At the r²SCAN level, Yb2Ni12As7 (P-6) shows a nearest neighbours (Ni–As) of 2.25 Å and a nearest neighbours (Yb–As) of 2.92 Å.
According to r²SCAN, Ni7Ge4 (Imm2) has a nearest neighbours (Ni–Ge) of 2.26 Å and a nearest neighbours (Ni–Ni) of 2.44 Å.
According to r2SCAN+U, CaPu2B10O19 (C2) has a nearest neighbours (B–O) of 1.34 Å, a nearest neighbours (Pu–O) of 2.24 Å and a nearest neighbours (Ca–O) of 2.33 Å.
According to r²SCAN, LaCu6Al5 (Fddd) has a nearest neighbours (Cu–Al) of 2.49 Å, a nearest neighbours (Cu–Cu) of 2.51 Å and a nearest neighbours (La–Cu) of 3.18 Å.